DFT results

HCOOH* decomposition to HCOO* + H* over Ir(111) in the presence of coadsorbed ethylcyclopentadienyl (EtCp) at 1.9 nm⁻², slab area 1.61 × 10⁻¹⁴ cm² per cell; optB88-vdW//rev-vdW-DF2 (remark: the same calculation in rev-vdW-DF2 missed its lab check on clean surfaces' barriers); forward activation barrier from the adsorbed reactant: 0.23 eV; Ea of the reverse step, with the products adsorbed apart as the reference: 0.73 eV
dissociation of adsorbed HCOOH to adsorbed COOH and H on Ru(10-15) with 1.8 preadsorbed acetylacetonate ligands per nm², 1.69 nm² cell, acac: acetylacetonate; rev-vdW-DF2 (remark: this method missed its lab check on clean surfaces' barriers; the saddle is mainly another motion than the bond's breaking); forward activation barrier from the adsorbed reactant: 0.21 eV; Ea of the reverse step, with the products adsorbed apart as the reference: 0.90 eV
cyclo[C(O)CHCH2CHCHCHCHCH]* + * → cyclo[C(O)CCH2CHCHCHCHCH]* + H* over Rh(100); optB88-vdW//rev-vdW-DF2 (remark: the same calculation in rev-vdW-DF2 missed its lab check); forward activation barrier from the adsorbed reactant: 1.13 eV